DFT results

La substituting for Y in YAl$_{6}$ (P4/nbm) (1/4 substitution) was studied in r2SCAN, where its energy of substitution equals -0.09 eV.
Sn substituting for Sb (6-fold site) in InSb-IV (Cmcm) (1/12 substitution) was studied in LDA (remark: doubtful: it includes the strain energy of another functional's geometry), where its energy of substitution equals 0.31 eV.
Within LDA, As substituting for Sb (4-fold site) in Sr2PdCu4Sb3 (C222) (1 in 9) (remark: doubtful: it includes the strain energy of another functional's geometry) is found to have an energy of substitution of -0.15 eV.
Within r²SCAN+rVV10, As substituting for Te (4-fold site) in TaTe$_{2}$Br$_{2}$ (C2/m) (1/16 substitution) is found to have an energy of substitution of -0.03 eV.
In substituting for Ti in Cu3Au-type TiIr$_{3}$ (1/8 substitution) was studied in AM05 (remark: doubtful: it includes the strain energy of another functional's geometry), where its energy of substitution equals 3.29 eV.
Within rMS-RPBEl, Cd substituting for Ga in GaS (R$\bar{3}$m) (1/14 substitution) (remark: doubtful: it includes the strain energy of another functional's geometry) is found to have an energy of substitution of 1.37 eV.
Within r²SCAN+SOC, Al substituting for In in Ca$_{2}$Zn$_{2}$In (P4/mbm) (1/6 substitution) (remark: doubtful: it includes the strain energy of another functional's geometry) is found to have an energy of substitution of 0.71 eV.
B substituting for C (site 3 of 4) in ZrTi$_{5}$C$_{6}$ (P4/mmm) (1/24 substitution) was studied in r²SCAN+D3(BJ), where its energy of substitution equals 1.68 eV.
Rh substituting for Mn in MnGaGe (P4/nmm) (1/8 substitution) was studied in PBEsol, where its energy of substitution equals -0.65 eV.
Within r2SCAN, Zn substituting for Ni in ScNi$_{2}$Al$_{3}$ (P6$_{3}$/mmc) (1/16 substitution) is found to have an energy of substitution of 1.22 eV.
Within r2SCAN, Re substituting for W (site 1 of 3) in Ta$_{3}$W$_{3}$Mo (Cm) (1/12 substitution) is found to have an energy of substitution of -0.45 eV.
Sc substituting for Cr (12-fold site) in Cr$_{23}$C$_{6}$ (Fm$\bar{3}$m) (1/23 substitution) was studied in r2SCAN (remark: doubtful), where its energy of substitution equals 0.13 eV.
Ga substituting for Mg in MgLaNO (Pca2$_{1}$) (1/8 substitution) was studied in HSE06, where its energy of substitution equals 2.07 eV.
K substituting for Sr in SrAu$_{4}$Sn (F$\bar{4}$3m) (1/4 substitution) was studied in BLYP (remark: doubtful), where its energy of substitution equals 1.51 eV.
Au substituting for Pd (12-fold site) in Pd5AgSi (P4/mmm) (1 in 20) was studied in SevenNet-l3i5 (machine-learned potential), where its energy of substitution equals -0.09 eV.
Bi substituting for Se in Cu2ZnSnSe4 (I-42m) (1 in 16) was studied in PET-OMAD-S (machine-learned potential), where its energy of substitution equals 1.62 eV.
Se substituting for Te in sulvanite-type Cu$_{3}$TaTe$_{4}$ (1/16 substitution) was studied in HSE06 (remark: doubtful: it includes the strain energy of another functional's geometry), where its energy of substitution equals -0.50 eV.
Cu substituting for Ru in Ru$_{2}$Al$_{3}$ (I4/mmm) (1/10 substitution) was studied in mBEEF (remark: doubtful: it includes the strain energy of another functional's geometry), where its energy of substitution equals 1.44 eV.
Within r²SCAN+rVV10, Sn substituting for Se (site 1 of 2) in epsilon-InSe (1/16 substitution) (remark: doubtful: it includes the strain energy of another functional's geometry) is found to have an energy of substitution of 3.00 eV.
Within r2SCAN, Si substituting for C (next to 6 Zr) in YZr$_{3}$C$_{2}$S$_{2}$ (P3m1) (1/8 substitution) is found to have an energy of substitution of 1.94 eV.
Within optB88-vdW, Pb substituting for Al in WAlO$_{4}$ (C2/m) (1/6 substitution) (remark: doubtful: it includes the strain energy of another functional's geometry) is found to have an energy of substitution of 7.46 eV.
Within PBEsol, As substituting for Ge (8-fold site) in Y$_{4}$Ni$_{2}$SnGe$_{4}$ (P$\bar{1}$) (1/12 substitution) is found to have an energy of substitution of -0.45 eV.
As substituting for Sn in stannite-type Ag$_{2}$ZnSnS$_{4}$ (1/4 substitution) was studied in r2SCAN, where its energy of substitution equals 1.90 eV.
Nb substituting for Ti in MoSi2-type Ti$_{2}$Pd (1/18 substitution) was studied in PBEsol, where its energy of substitution equals 0.60 eV.